DFT results

Q: What does DFT-LDA give for a 3-layer stack of α-In2Se3-type Ga2Se3 (fourfold side down) in AbBcA BaAcB AbBcA stacking (sites lettered from the bottom, anions in capitals) (remark: not checked against measurements; rough, as the gap is nearly or fully closed)?
A: The out-of-plane potential difference (top minus bottom, in vacuum) is -2196.8 mV and the out-of-plane 2D polarization (positive upward) is -19.451 pC/m.

Q: What does HSE06-D3(BJ) on r2SCAN+rVV10 geometries give for a bilayer of GaSe-type GaInS2 (S-Ga-In-S from the bottom) on ZrS2 in AbC AbbA stacking (sites labeled bottom to top, uppercase for anions and lowercase for cations, strained to the same lattice parameter) (remark: not checked against measurements)?
A: The out-of-plane potential difference (top minus bottom, in vacuum) is -445.8 mV.

Q: What does rev-vdW-DF2 give for a bilayer of GaSe-type GaInS2 (S-Ga-In-S from the bottom) on SnSe2 midway between AbC AbbA and AbC BccB stacking (sites labeled bottom to top, uppercase for anions and lowercase for cations, strained to the same lattice parameter) (remark: not checked against measurements)?
A: The out-of-plane potential difference (top minus bottom, in vacuum) is -232.9 mV.

Q: What does optB86b-vdW give for a bilayer of PtSSe (S-Pt-Se from the bottom) on ZrS2 in AbC AcB stacking (sites lettered from the bottom, anions in capitals, strained to a common lattice) (remark: not checked against measurements)?
A: The out-of-plane potential difference (top minus bottom, in vacuum) is 671.3 mV, the interlayer shear frequency ωS in the rigid-layer model is 17.4 cm⁻¹ and the rigid-layer compressional mode frequency is 35.5 cm⁻¹.

Task: estimate the HSE06-D3(BJ) on r2SCAN+rVV10 geometries result for a bilayer of HfSSe (Se-Hf-S from the bottom) on ZrS2 in AbC AcB stacking (sites lettered from the bottom, anions in capitals, strained to a common lattice) (remark: not checked against measurements).
Answer: out-of-plane potential difference (top minus bottom, in vacuum) 88.8 mV

Task: estimate the rev-vdW-DF2 result for a parallel bilayer of H-WTe2 on ZrS2 midway between AbC AbA and AbC BcB stacking (sites lettered from the bottom, anions in capitals, strained to a common lattice) (remark: not checked against measurements; rough, as the gap is nearly or fully closed).
Answer: out-of-plane potential difference (top minus bottom, in vacuum) 607.1 mV

Task: estimate the optB86b-vdW result for an untwisted (0°) GaSe bilayer with AbbA BccB interlayer registry (under a normal load of 4 GPa, stacking sequence read from the bottom, uppercase = anion) (remark: not checked against measurements).
Answer: out-of-plane potential difference (top minus bottom, in vacuum) -50.9 mV, interlayer shear frequency ωS in the rigid-layer model 24.5 cm⁻¹, rigid-layer compressional mode frequency 44.5 cm⁻¹ and ⟨φ⟩_top − ⟨φ⟩_bottom (layer averages of the electrostatic potential at the atoms) -52.6 mV

Task: estimate the optB86b-vdW result for the PtSSe/PtS2 heterobilayer (PtSSe on top, ordered Se-Pt-S from the bottom) at the midpoint between the AbC AbC and AbC BcA stackings (sites labeled bottom to top, uppercase for anions and lowercase for cations, strained to the same lattice parameter) (remark: not checked against measurements).
Answer: out-of-plane potential difference (top minus bottom, in vacuum) -533.9 mV